Computed values

At the SevenNet-l3i5+D3(BJ) (machine-learned potential) level, Sr2LaNbO6 in C2/m, No. 12 (on the lattice of Ba2LaNbO6) shows a bulk elastic modulus of 93 GPa. At the r²SCAN level, MgCd2Zn2O5 in P1, No. 1 (-3% biaxial strain in the (001) plane) shows a volume of 13.3 Å³ per atom. According to PBEsol, Ge4RuP4 in P1, No. 1 (-2.25% uniaxial strain along [100]) has a volume of 17.8 Å³ per atom. At the WC level, SnC2N4 in Pn-3m, No. 224 (remark: without LO-TO splitting) shows a highest Γ-point phonon frequency of 2398 1/cm.